{"compound": "amorphous ternary oxide containing indium and gallium in a mole ratio of 3 to 1", "system": "In atom (bonded to 6 O; 3.46 Å from the defect) at interstitial H (charge -1; as a hydroxyl; nearest metals Ga at 2.4 Å, Ga at 2.5 Å, In at 2.7 Å, Ga at 2.8 Å and In at 3.0 Å)", "method": "HSE06 on r2SCAN geometries", "remark": "such values missed their lab check, which had only other elements; a learned potential made the glass; it may ionize in a larger cell; metals trap two of the electrons, and in HSE06 such forms are almost never as stable as charge +1; includes a lasting rearrangement of the glass", "C_Q(¹¹⁵In) [MHz]": 124}
{"compound": "CH2C(NH)NH2* → CH2C(N)NH2* + H* on Ni/Si-terminated NiSi(111)", "method": "r2SCAN+rVV10//rev-vdW-DF2", "remark": "not checked against measurements", "reaction energy for separately adsorbed reactants and products [eV]": -0.59}